ZnO (hexagonal, P63mc) with 6.25% Sn occupancy on the Zn site (2.6×10²¹ cm⁻³), periodic neutral impurities, r2SCAN lattice of the undoped host, spin-orbit coupling neglected / r²SCAN (remark: not checked against measurements) / shift of the valence band maximum on doping, referenced to the host atomic cores: 0.067 eV / fraction of spectral weight preserved at the valence band edge: 75 % / Sn character at the top of the valence band: 0.0 %
heavily doped InGaZnO₄ (R3m) in which 1.4×10²¹ tungsten atoms per cm³ replace 11.1% of the zinc atoms, Ga/Zn layer-ordered crystal, periodic neutral dopants on Cs sites, pristine r2SCAN cell, no SOC / HSE06 on r²SCAN geometries (remark: not checked against measurements) / shift of the valence band maximum on doping, referenced to the host atomic cores: -0.189 eV / fraction of spectral weight preserved at the valence band edge: 52 % / W character at the top of the valence band: 0.2 % / valence band edge spin splitting (minority minus majority): 0.004 eV / ΔE_CBM (doped minus undoped, host cores aligned): -0.317 eV / spectral weight retained by the conduction band edge: 99 %